DFT results

DD-PBE0 on HSE06 geometries run on 3C-SiC (F-43m), Fe on Si's site, 3C polytype, charge +1, spin 1/2, about D2d symmetry, nucleus: Si with 4 C at 1.88 to 1.91 Å, 3.1 Å from the atom with the most spin, mean of 8 alike (remark: the ground state is unsure; may be spin-contaminated) finished: Voronoi spin population of the atom = 0.002 electrons